strontium monogermanide (Cmcm, #63); r2SCAN (remark: metallic, and in good metals electrons carry most of the heat); bulk over shear modulus 1.31; longitudinal sound speed 4.29 km/s; transverse sound speed 2.64 km/s; mean sound speed 2.91 km/s; Debye temperature 282 K; minimum lattice thermal conductivity 0.57 W/(m K)
ordered Sc₃GeTe₁.₅Se₀.₅ (C2/m, #12); r2SCAN; reflectance (450 nm) 36 %; reflectance (550 nm) 37 %; reflectance (633 nm) 41 %; reflectance (650 nm) 42 %
Er₄YAl₁₅ (R-3m, #166); r2SCAN; elastic constant (C11) 155 GPa; elastic constant (C12) 34.7 GPa; elastic constant (C13) 48.1 GPa; elastic constant (C33) 178 GPa; elastic constant (C44) 79.4 GPa; elastic constant (C14) -1.1 GPa
Ni₉IrGa₂ (P4/mmm, #123); r2SCAN; resistivity times mean free path along worst axis 12.8 ×10⁻¹⁶ Ω m²; spin polarisation of current 55 %
YNb₂Ga₂ (I4/mmm, #139); r2SCAN; mean Bader charge (Y) 1.65 e; mean Bader charge (Nb) 0.32 e; mean Bader charge (Ga) -1.14 e
Cu₅Sn (F-43m, #216); r2SCAN; field gradient Vzz (Sn) 0.00 ×10²¹ V/m²
MnIr₆In₅ (Cmmm, #65); r2SCAN; mean Bader basin volume (Mn) 10.3 Å³; mean Bader basin volume (Ir) 19.8 Å³; mean Bader basin volume (In) 13.4 Å³
TiCrGe (I4/mmm, #139); r2SCAN; nearest neighbours (Cr–Cr) 2.57 Å; nearest neighbours (Ti–Ge) 2.60 Å